| formula | space group | functional | formation energy [eV atom⁻¹] |
|---|---|---|---|
| TiMo | No. 65 | WC | -0.1 |